Calculated properties

a mean-field microkinetic model on r2SCAN+rVV10//rev-vdW-DF2 (worse than guessing on published processes) gives thermal ALD TiSi₂ on an Si-terminated C49-TiSi₂ (021) substrate (a < c < b axis convention), with an Ti(CH₃CH(CH₃)O)4 dose followed by a Si₃H₈ dose (doses: 10 Pa for 2 s then 100 Pa for 10 s, with 5 s purges) (remark: this model missed its lab check; growth from the precursor alone may be false; the model has no sink for the precursor's carbon, so any that stays limits growth; no growth of TiSi2, with solid SiC favoured; that may be false, as this functional puts deposition too far uphill) a net Si deposition per ALD cycle at 100 °C of 0.00 atoms/nm², a net Ti deposition per ALD cycle at 100 °C of 0.00 atoms/nm², a net Si deposition per ALD cycle at 300 °C of 0.00 atoms/nm² and a net Ti deposition per ALD cycle at 300 °C of 0.00 atoms/nm².